At the transition-state theory on rev-vdW-DF2//r²SCAN+rVV10 level, the reaction Hf(NMe2)4 → C8H23HfN4* + H* (by C-H scission; Hf(NMe2)4 = tetrakis(dimethylamido)hafnium) at a full inhibitor layer of butylphosphonic acid (bound by BuPO3H2 → PC4H10O3* + ½ H2; 5.9 per nm²), less one molecule per cell, on bare (110) face of molybdenum (1.54 nm² surface unit cell, gas-phase pressure of 10 Pa) (remark: not checked against measurements; a structure isn't fully relaxed; from a constrained structure, not a true saddle; the final products' energy is unknown; the inhibitors move aside, over an unknown barrier; the reference layer relaxed to a lower form; with estimated vibrations) shows a log₁₀ of the net reaction rate per surface site (s⁻¹) at 150 °C, side reactions ignored of -88.8, a log₁₀ of the net reaction rate per surface site (s⁻¹) at 250 °C, side reactions ignored of -73.0 and a log₁₀ of the net reaction rate per surface site (s⁻¹) at 350 °C, side reactions ignored of -62.3.

According to transition-state theory on optB88-vdW//r²SCAN+rVV10, the reaction Ru(EtCp)2 → Ru(EtCp)* + EtCp* (Ru(EtCp)2 = bis(ethylcyclopentadienyl)ruthenium) at a full inhibitor layer of butylamine (bound by BuNH2 → C4H10N* + ½ H2; 6.1 per nm²) on bare (111) face of copper (1.48 nm² surface unit cell, gas-phase pressure of 10 Pa) (remark: not checked against measurements; a surface atom is drawn up, over an unknown barrier; from a constrained structure, not a true saddle; its electronic state is in doubt; the final products' energy is unknown; with estimated vibrations) has a log₁₀ of the net reaction rate per surface site (s⁻¹) at 150 °C, side reactions ignored of -42.0, a log₁₀ of the net reaction rate per surface site (s⁻¹) at 250 °C, side reactions ignored of -34.1 and a log₁₀ of the net reaction rate per surface site (s⁻¹) at 350 °C, side reactions ignored of -28.7.

According to transition-state theory on r²SCAN+rVV10, the reaction Mo(CO)6 → Mo(CO)5* + CO at a full inhibitor layer of benzotriazole (bound by benzotriazole + NH2* → C6H4N3* + NH3; 3.4 per nm²), less one molecule per cell, on amorphous Si$_{3}$N$_{4}$ with 4.3 NH$_{2}$ and 4.3 NH per 100 Å² of surface (1.16 nm² surface unit cell, gas-phase pressure of 10 Pa) (remark: not checked against measurements; its edge-sharing tetrahedra may be unusually reactive; one patch of a glass that a learned potential made; the slab has a lower form; with estimated vibrations) has a log₁₀ of the net reaction rate per surface site (s⁻¹) at 150 °C, side reactions ignored of -12.5, a log₁₀ of the net reaction rate per surface site (s⁻¹) at 250 °C, side reactions ignored of -10.3 and a log₁₀ of the net reaction rate per surface site (s⁻¹) at 350 °C, side reactions ignored of -8.8.

At the transition-state theory on r²SCAN+rVV10 level, the reaction [C2H3O2]* + Ru(cymene)(chd) → [C2H3O2]Ru(cymene)* + chd (Ru(cymene)(chd) = (1,3-cyclohexadiene)(p-cymene)ruthenium) at a full inhibitor layer of acetic acid (bound by AcOH + OH* → C2H3O2* + H2O; 3.4 per nm²), less one molecule per cell, on amorphous SiO$_{2}$ with 4.1 OH/nm² (1.45 nm² surface unit cell, gas-phase pressure of 10 Pa) (remark: not checked against measurements; from a constrained structure, not a true saddle; one patch of a glass that a learned potential made; the slab has a lower form; the true top may be higher; with estimated vibrations) shows a log₁₀ of the net reaction rate per surface site (s⁻¹) at 150 °C, side reactions ignored of -29.6, a log₁₀ of the net reaction rate per surface site (s⁻¹) at 250 °C, side reactions ignored of -24.4 and a log₁₀ of the net reaction rate per surface site (s⁻¹) at 350 °C, side reactions ignored of -20.9.

At the transition-state theory on rev-vdW-DF2//r²SCAN+rVV10 level, the reaction AlMe3 → AlMe2* + Me* (AlMe3 = trimethylaluminium) at a full inhibitor layer of bis(dimethylamino)dimethylsilane (bound by SiMe2(NMe2)2 → SiC6H17N2* + ½ H2; 1.9 per nm²) on bare Ru(0001) (1.57 nm² cell, gas at 10 Pa) (remark: not checked against measurements; from a constrained structure, not a true saddle; the inhibitors move aside, over an unknown barrier; the product can fall back, so it assumes a further step that takes 1 s; the top may be a constrained point on the way into the layer; with estimated vibrations) shows a log₁₀ of the net reaction rate per surface site (s⁻¹) at 150 °C, side reactions ignored of -4.7, a log₁₀ of the net reaction rate per surface site (s⁻¹) at 250 °C, side reactions ignored of -6.5 and a log₁₀ of the net reaction rate per surface site (s⁻¹) at 350 °C, side reactions ignored of -7.8.

At the transition-state theory on r²SCAN+rVV10 level, the reaction Ru(tmm)(CO)3 → Ru(tmm)(CO)2* + CO (Ru(tmm)(CO)3 = tricarbonyl(trimethylenemethane)ruthenium) on amorphous TiO2 with 4.1 OH per nm² (1.46 nm² cell, gas at 10 Pa) (remark: this method missed its lab check on sticking probabilities; a lower path may exist; one patch of a glass that a learned potential made; with estimated vibrations) shows a log₁₀ of the net reaction rate per surface site (s⁻¹) at 150 °C, side reactions ignored of -13.1, a log₁₀ of the net reaction rate per surface site (s⁻¹) at 250 °C, side reactions ignored of -10.8, a log₁₀ of the net reaction rate per surface site (s⁻¹) at 350 °C, side reactions ignored of -9.2 and a log₁₀ of the net reaction rate per surface site (s⁻¹) at 450 °C, side reactions ignored of -8.0.

According to transition-state theory on r²SCAN+rVV10, the reaction [C4H10O3Si]H* + MoO2Cl2 → [C4H10O3Si]MoO2Cl* + HCl at a full inhibitor layer of butyltrihydroxysilane (bound by Si(nBu)(OH)3 + OH* → SiC4H11O3* + H2O; 3.6 per nm²) on amorphous Al$_{2}$O$_{3}$ with 7.2 OH/nm² (1.11 nm² surface unit cell, gas-phase pressure of 10 Pa) (remark: not checked against measurements; an unconfirmed saddle; one patch of a glass that a learned potential made; the slab has a lower form; with estimated vibrations) has a log₁₀ of the net reaction rate per surface site (s⁻¹) at 250 °C, side reactions ignored of 0.1, a log₁₀ of the net reaction rate per surface site (s⁻¹) at 400 °C, side reactions ignored of 0.0 and a log₁₀ of the net reaction rate per surface site (s⁻¹) at 550 °C, side reactions ignored of 0.0.

At the transition-state theory on r²SCAN+rVV10 level, the reaction Mo(NMe2)4 → C8H23MoN4* + H* (by C-H scission, on the surface's metal atoms; Mo(NMe2)4 = tetrakis(dimethylamido)molybdenum) on clean (100) surface of TiN (1.16 nm² surface unit cell, gas-phase pressure of 10 Pa) (remark: this method missed its lab check on sticking probabilities; assumes that the H is carried off; crowded by its periodic images; other bonds change too; the path was followed in a higher electronic state) shows a log₁₀ of the net reaction rate per surface site (s⁻¹) at 150 °C, side reactions ignored of 4.2, a log₁₀ of the net reaction rate per surface site (s⁻¹) at 250 °C, side reactions ignored of 4.1, a log₁₀ of the net reaction rate per surface site (s⁻¹) at 350 °C, side reactions ignored of 4.1 and a log₁₀ of the net reaction rate per surface site (s⁻¹) at 450 °C, side reactions ignored of 4.1.

At the transition-state theory on r²SCAN+rVV10 level, the reaction HfCpCl3 → Hf(C5H5)Cl2* + Cl* (HfCpCl3 = trichloro(cyclopentadienyl)hafnium) at a full inhibitor layer of acetic acid (bound by AcOH → C2H3O2* + ½ H2; 7.4 per nm²) on bare (110) face of tungsten (1.48 nm² surface unit cell, gas-phase pressure of 10 Pa) (remark: not checked against measurements; the inhibitors move aside, over an unknown barrier; the product can fall back, so it assumes a further step that takes 1 s; with estimated vibrations) shows a log₁₀ of the net reaction rate per surface site (s⁻¹) at 150 °C, side reactions ignored of -28.5, a log₁₀ of the net reaction rate per surface site (s⁻¹) at 250 °C, side reactions ignored of -25.9 and a log₁₀ of the net reaction rate per surface site (s⁻¹) at 350 °C, side reactions ignored of -24.1.

At the transition-state theory on ωB97M-V//r²SCAN+rVV10 level, the reaction SnCl4 → SnCl3* + Cl* on amorphous HfO$_{2}$ with 6.7 OH/nm² (1.19 nm² surface unit cell, gas-phase pressure of 10 Pa) (remark: r2SCAN+rVV10 missed its lab check on sticking probabilities; one patch of a glass that a learned potential made; the product can fall back, so it assumes a further step that takes 1 s) shows a log₁₀ of the net reaction rate per surface site (s⁻¹) at 150 °C, side reactions ignored of -4.9, a log₁₀ of the net reaction rate per surface site (s⁻¹) at 250 °C, side reactions ignored of -4.0, a log₁₀ of the net reaction rate per surface site (s⁻¹) at 350 °C, side reactions ignored of -3.4 and a log₁₀ of the net reaction rate per surface site (s⁻¹) at 450 °C, side reactions ignored of -3.0.

According to transition-state theory on rev-vdW-DF2//r²SCAN+rVV10, the reaction O-H* + HfCl4 → O-HfCl3* + HCl at a full inhibitor layer of butanal (bound by butanal + H* → C4H9O*; 3.0 per nm²) on hydroxylated monoclinic ZrO$_{2}$($\bar{1}$11) with 4.5 bridging OH nm⁻² (1.33 nm² surface unit cell, gas-phase pressure of 10 Pa) (remark: not checked against measurements; a lower path may exist; from a constrained structure, not a true saddle; other bonds change too; the top may be a constrained point on the way into the layer; with estimated vibrations) has a log₁₀ of the net reaction rate per surface site (s⁻¹) at 150 °C, side reactions ignored of -2.8, a log₁₀ of the net reaction rate per surface site (s⁻¹) at 250 °C, side reactions ignored of -2.3 and a log₁₀ of the net reaction rate per surface site (s⁻¹) at 350 °C, side reactions ignored of -2.1.

According to transition-state theory on r²SCAN+rVV10, the reaction H2 → H* + H* on Cu2O(100) with 5.6 bridging OH per nm² (a model of copper's native oxide) (1.43 nm² cell, gas at 10 Pa) (remark: this method missed its lab check on barriers; a higher saddle may lie on the way; a lower path may exist; the product can fall back, so it assumes a further step that takes 1 s; with estimated vibrations) has a log₁₀ of the net reaction rate per surface site (s⁻¹) at 150 °C, side reactions ignored of -12.5, a log₁₀ of the net reaction rate per surface site (s⁻¹) at 250 °C, side reactions ignored of -11.3, a log₁₀ of the net reaction rate per surface site (s⁻¹) at 350 °C, side reactions ignored of -11.4 and a log₁₀ of the net reaction rate per surface site (s⁻¹) at 450 °C, side reactions ignored of -11.5.